DFT results

the study of a defect in DD-RSH-CAM (on r²SCAN's structures) predicts that interstitial H in Cs2HgO2 (space group I4/mmm) has a DD-RSH-CAM acceptor transition level of the defect relative to the valence band maximum of 3.84 eV, a DD-RSH-CAM energy separation between the deepest defect level and the nearer of the VBM and CBM of 1.69 eV and a Hi donor transition level below the CBM, calculated with DD-RSH-CAM of 1.69 eV.

r²SCAN+U gives the (110) surface of β-Mn2V2O7 (space group C2/m) a surface energy per unit area of 0.58 J m⁻².